DFT results

Q: What does DFT (PBEsol) give for an α-In2Se3-type Ga2Se3 monolayer (in a form that is polar, but stacked as AbBaC, on the polar form's lattice) (remark: not checked against measurements)?
A: The total energy minus that of the polar structure is 11.30 meV per 5-atom cell.

Task: estimate the r2SCAN meta-GGA result for an α-In2Se3-type Ga2S3 monolayer (at -4% biaxial strain, in a form with sixfold metals and the middle anion centred (AbCaB), on the polar form's lattice) (remark: not checked against measurements).
Answer: total energy minus that of the polar structure 301.43 meV per 5-atom cell

Q: What does r2SCAN meta-GGA give for a two-dimensional α-type In2Se3 monolayer (in a form with sixfold metals and the middle anion centred (AbCaB), on its own relaxed lattice) (remark: not checked against measurements)?
A: The total energy minus that of the polar structure is 111.42 meV per 5-atom cell.

Q: What does DFT (PBEsol) give for an α-In2Se3-type monolayer of In2S3 (in a form with sixfold metals and the middle anion centred (AbCaB), on its own relaxed lattice) (remark: not checked against measurements)?
A: The total energy minus that of the polar structure is -21.84 meV per 5-atom cell.